First-principles data

## Ga5AlAs4Sb2 (P3m1), Bi substituting for Sb (next to 4 Ga), 1 in 8
r2SCAN results
lattice parameter a: 4.116 angstrom
lattice parameter c: 20.38 angstrom
average distance from the impurity site to the 4 nearest atoms: 2.657 angstrom
relative change in mean atomic volume: 0.496 %